Computed values

Cu2 Hg1 S2 Se2 Sn1 in Fmm2 / HSE12 (remark: doubtful: it includes the strain energy of another functional's geometry) / excess enthalpy over a mechanical mixture of I-42m Cu2HgSnSe4 and I-42m Cu2HgSnS4: 6.234 meV/atom
Cu2HgSnSe3S in Cm / SOGGA / excess enthalpy over a mechanical mixture of I-42m Cu2HgSnSe4 and I-42m Cu2HgSnS4: 1.505 meV/atom